barium selenite (P2₁/m), (001) face by band alignment (HSE06, as a correction to r2SCAN+rVV10) (remark: about 0.3 eV less on a face of like energy) => HSE06 conduction band offset relative to CdTe for the most stable surface 3.00 eV
SrSeO3 (P21/m), (001) surface by band alignment (HSE06, as a correction to r2SCAN+rVV10) (remark: about 0.4 eV less on a face of like energy) => HSE06 conduction band offset relative to CdTe for the most stable surface 2.70 eV